At the WC level, the (100) surface of YRu2Ge2 [I4/mmm] (8.4 Å thick film) shows a work function of 4.4 eV.
At the r2SCAN level, the neutral point defect V_O (next to 6 La) in La3Y2LuO9 [P3m1] (45-atom supercell) shows an average outward movement of the atoms coordinating the defect site of 0.070 Å and a maximum atomic displacement in the host lattice of 0.075 Å.
According to evGW@r²SCAN, In3Al2GaP6 [Cm] has a calculated electronic band gap of 2.0 eV.
According to GAM, the point defect Cd_In in HInO2 [P213] (1 of 8 replaced) has a substitution energy E_sub of 2.7 eV.
According to r²SCAN+rVV10, the (100) surface of YTiGe [I4/mmm] (4.0 Å thick film) (remark: doubtful: it includes the strain energy of another functional's geometry) has a surface energy σ of 1.7 J m⁻².
According to PBEsol, the point defect Co_Fe in BaFeO3 [Pm-3m] (dopant: Co, 25%) has a mean density of states in a window of roughly ±0.4 eV centred on EF of 0.321 states/eV per atom, a degree of spin polarisation around EF of -32.27 %, a total spin magnetic moment of the cell of 12.74 Bohr magnetons and a largest local magnetic moment (spin contribution) of 2.628 Bohr magnetons.
At the HSE06 level, MgCN2 [R-3m] (remark: doubtful: it includes the strain energy of another functional's geometry) shows a ΔEf of -0.7 eV/atom. Experiment gives it a formation enthalpy of -60.3 kcal/mol (298 K).
According to PET-OMat-S (machine-learned potential), the point defect Hg_Cd in Mg2CdZnS4 [I-42m] (1 of 5 replaced) has a substitution energy E_sub of 1.1 eV.
At the HSE06 level, a neutral B interstitial in Sr4TaTi3O12 [Im-3m] (40-atom cell, from the pure elements) (remark: doubtful: it includes the strain energy of another functional's geometry) shows an energy of formation of 5.6 eV.
At the PBEsol level, TaNbAs2Se2 [C2/c] (remark: doubtful: the cell and its end members may not have kept one structure) shows a formation energy referenced to the Immm phases of TaAsSe and NbAsSe of -1.751 meV per atom.
According to r2SCAN, the neutral point defect P_Ga (site 3 of 3) in In3Ga3P2As4 [P3m1] (48-atom simulation cell, with respect to the elemental phases) (remark: doubtful) has an energy of formation of 2.3 eV.
At the OFR2 level, Ag4Hg2Ge2PS7 [C2] (middle pair) shows a calculated occupied-unoccupied gap of 0.000 eV.
According to HSE06, the (10-10) surface of IrRh2NiAl4 [R-3m] (4.8 Å film) (remark: doubtful: it includes the strain energy of another functional's geometry) has a surface energy σ of 2.2 J m⁻².
At the rev-vdW-DF2 level, the neutral point defect V_In in AuInTe2 [Pbcn] (32-atom simulation cell, with respect to the elemental phases) (remark: doubtful: it includes the strain energy of another functional's geometry) shows an energy of formation of 1.9 eV.
According to PBEsol, CsScGeBr6 [P312] has a ΔEf of -1.5 eV/atom.
According to PBEsol, F substituting for O (site 1 of 2) in Na5PuO6 [C2/m] (1 in 18) has an a of 5.810 Å, a unit-cell edge length b of 9.915 Å, a c lattice constant of 5.739 Å, an average distance from the impurity site to its closest neighbour of 2.338 Å and a change in average atomic volume of 0.421 %.
According to r2SCAN, the (110) surface of Ba2Se3 [I41md] (12.8 Å thick film) has an ionisation energy of 4.8 eV.
At the PBEsol level, the (010) surface of NiCu5 [Amm2] (3.8 Å thick film) shows a magnetic moment of 0.1 μB/atom.
According to r²SCAN+rVV10, the (11-20) surface of CsAcS2 [R-3m] (4.4 Å thick film) has a surface energy σ of 0.6 J m⁻².
At the HSE12s level, Se substituting for Ni in BaNiO2 [Cmcm] (1 in 8) shows a calculated widest gap in the density of states around EF of 3.463 eV and a calculated occupied-unoccupied gap of 3.463 eV.
According to r2SCAN, the neutral point defect Br_Cl in a sheet of AgBrCl (36-atom supercell) (remark: doubtful) has a work function of 6.5 eV.
At the HSE06 level, TiIrCoGe [I-4m2] shows a calculated occupied-unoccupied gap of 0.000 eV.
According to AM05, the neutral point defect Vac_O (site 3 of 3) in SrTiVO5 [C2/c] (32-atom supercell) has a mean density of states in a window of roughly ±0.4 eV centred on EF of 0.371 states/eV per atom, a degree of spin polarisation around EF of 69.34 %, a total spin magnetic moment of the cell of 5.965 Bohr magnetons and a largest local magnetic moment (spin contribution) of 1.831 Bohr magnetons.
At the M05-2X level, the point defect Te_Se (site 4 of 5) in ordered HfS0.75Se1.25 [P3m1] (1 of 20 replaced) shows a calculated widest gap in the density of states around EF of 3.181 eV and a calculated occupied-unoccupied gap of 3.181 eV.